## CuNiTe2 (space group #115)
r2SCAN+rVV10 results
computed Eg (monolayer): 0.00 eV

## MgCr2F12 (space group #2)
DFT-HSE06 results
computed Eg (monolayer): 2.89 eV

## technetium trioxide fluoride (space group #14)
DFT-HSE06 results
computed Eg (monolayer): 4.05 eV

## Ba2NiP (space group #44)
r2SCAN+rVV10 results
computed Eg (monolayer): 0.00 eV

## Mg2NiCl6 (space group #12)
r2SCAN+U+rVV10 results
computed Eg (monolayer): 3.44 eV
computed single-layer minimum direct Eg (same spin channel): 4.06 eV

## SbTeSe (space group #12)
r2SCAN+rVV10 results
computed Eg (monolayer): 1.07 eV
computed monolayer direct band gap: 1.28 eV
computed monolayer band gap with spin-orbit coupling: 0.99 eV

## AgBr2Cl5 (space group #1)
DFT-HSE06 results
computed Eg (monolayer): 3.11 eV

## CoBrF (space group C2/m)
DFT-HSE06 results
computed Eg (monolayer): 3.70 eV

## MgGeBr4 (space group #12)
DFT-HSE06 results
computed Eg (monolayer): 3.58 eV

## LaHAt2 (space group #194)
DFT-HSE06 results
computed Eg (monolayer): 3.81 eV

## triniobium octabromide (space group #166)
DFT-HSE06 results
computed Eg (monolayer): 1.20 eV

## In3SeBr7 (space group P3m1)
DFT-HSE06 results
computed Eg (monolayer): 3.44 eV

## ScPSe2S2 (space group P-1)
DFT-HSE06 results
computed Eg (monolayer): 2.36 eV

## Ga2AlTe3 (space group C2/m)
DFT-HSE06 results
computed Eg (monolayer): 2.27 eV

## GeVTe4 (space group #36)
DFT-HSE06 results
computed Eg (monolayer): 0.82 eV

## ReBr3 (space group R-3m)
DFT-HSE06 results
computed Eg (monolayer): 1.89 eV